Mo$_{3}$N$_{4}$Ti [P$\bar{6}$m2, No. 187] by AM05 => density of states within about 0.4 eV of the Fermi energy 0.435 states/eV per atom
NiPtTe$_{2}$ [R3m, No. 160] by LDA (remark: without LO-TO splitting) => highest-frequency Γ mode without LO–TO splitting 240 cm-1